DFT results

| compound | system | method | result |
|---|---|---|---|
| intermediate for aqueous cleavage of the In-N bond in the InF₂(H₂O)-NHIn(OH)₂(H₂O) cluster model of InN by HF in the presence of H₃O⁺ | 3 further explicit waters, etchant at 1 mol/L, its parts already together, a path on which the metal first binds the new group; at this point: with the bond whole and a new group other than water on the metal | B3LYP-D4/C-PCM | length of the In–N bond to the leaving group 2.178 Å |
| exchange reaction InF₃(g) + Al(N(CH₃)₂)3(g) → In(N(CH₃)₂)F₂(g) + Al(N(CH₃)₂)2F(g) | - | ωB97X-D3(BJ) | r(In–N) for the bond formed in the first product 1.97 Å; MBO(In–N) for the new bond in the first product 1.12; Hirshfeld charge q(In) in the first product 0.83 e; d(Al–F) of the new bond in the second product 1.66 Å; MBO(Al–F) for the new bond in the second product 1.05; Hirshfeld charge on Al in the second product 0.64 e |